When the gas-phase reaction Zr(NH2)(NMe2)3 → Zr(NMe2)3 + NH2 is calculated with r2SCAN-D4//PBE0-D3(BJ) (remark: not checked against measurements), the bond dissociation enthalpy at 298 K is 395.2 kJ/mol. We ran r2SCAN-D4//PBE0-D3(BJ) on the gas-phase reaction NiI2 → NiI + I (remark: spin-orbit coupling is treated only roughly) and found that its bond dissociation enthalpy at 298 K is 284.7 kJ/mol.